First-principles data

formula	symmetry	case	method	diffusion barrier for interstitial H [eV]
MgTa2O6	P42/mnm, no. 136	ion: H, by: interstitial, directions: 1	r2SCAN (on a learned potential's structures, which DFT didn't relax again where its forces were small, with any size correction from that potential's own relaxations)	0.78
cubic BaSnO3	-	ion: H, by: interstitial, directions: 1	r2SCAN (on a learned potential's structures, which DFT didn't relax again where its forces were small, with any size correction from that potential's own relaxations)	0.40